Calculated properties

HgAl$_{2}$S$_{2}$ (R-3m) was studied in vdW-DF3-opt2, where its formation energy equals -0.73 eV per atom. Within r2SCAN+rVV10, Ta$_{2}$TeS$_{3}$ (Imm2) is found to have a formation energy of -1.00 eV per atom. Ra3Sb2O (Cmcm) was studied in r2SCAN+rVV10, where its formation energy equals -1.52 eV per atom. V8N (P42/mnm) was studied in DFT (r2SCAN), where its formation energy equals -0.39 eV per atom. As measured, Bi2GeTe4 (R-3m) has a formation enthalpy of -114 kJ/mol, or -0.169 eV/atom. Bi$_{2}$GeTe$_{4}$ (R-3m) was studied in r2SCAN+rVV10, where its formation energy equals -0.19 eV per atom. Within DFT (r2SCAN), Cs3RbEu4Mo8O32 (C2) is found to have a formation energy of -2.49 eV per atom. Within rev-vdW-DF2, LaCoSi (P4/nmm) is found to have a formation energy of -0.68 eV per atom. Within DFT (r2SCAN), Ga$_{4}$SnS$_{7}$ (Pc) is found to have a formation energy of -0.78 eV per atom.